DFT results

compound & system & method & remark & log10 of the uptake rate on oxidised Cu over that on SiO2 (250 °C) & log10 of the uptake rate on oxidised Cu over that on SiO2 (400 °C) & log10 of the uptake rate on oxidised Cu over that on SiO2 (550 °C) \\
\hline
Cu$_2$O(100) representing native copper oxide (bridging OH density 5.6 nm⁻²) versus a-SiO$_2$ (OH density 4.1 nm⁻²) & initial uptake of MoOCl4 with no inhibitor, precursor at 10 Pa & transition-state theory on optB88-vdW//r2SCAN+rVV10 (no better than guessing on published processes) & r2SCAN+rVV10 missed its lab check on sticking probabilities; first steps on ideal surfaces, not a film's selectivity; one patch of a glass that a learned potential made; the slab has a lower form; this approach missed its lab check on selectivity; uptake on oxidised Cu may be too high & 1.1 & 1.9 & 2.4 \\